We ran DFT-HSE06 on Al4Fe7In (P-3m1) and found that its DOS within ~0.4 eV of EF is 0.315 states/eV per atom, its spin polarisation of the electronic states near the Fermi level is -41.09 % and its max. atomic spin moment ms is 3.036 μB.

We ran rev-vdW-DF2 on AlInS3 (R3m) (on the lattice of AlInSe3) (remark: doubtful: two programs disagree under rev-vdW-DF2) and found that its calculated band-gap energy is 1.21 eV.

When Cu2Co3In3 (P-62m) is calculated with DFT-r2SCAN, the magnetization M is 0.59 Bohr magnetons per atom.

We ran DFT-r2SCAN on CaSe2 (C2/c) and found that its calculated band-gap energy is 0.64 eV.

We ran PET-MAD-S 1.6+D3(BJ) (machine-learned potential) on S5Se3Sn2Zr2 (P3m1) (under 4 GPa) and found that its mean atomic volume is 21.8 Å³ per atom.

When NbS5Te3W3 (P3m1) is calculated with DFT-r2SCAN (remark: doubtful: it includes the strain energy of another functional's geometry), the formation enthalpy is -0.59 eV per atom.

We ran PET-MAD-S 1.6 (machine-learned potential) on Nb2PtW (Amm2) and found that its lowest optical phonon frequency at Γ (imaginary shown as negative) is -67.11 1/cm.

When Mg5SnSe4Te2 (Pmm2) is calculated with DFT-PBEsol, the formation enthalpy is -0.75 eV per atom.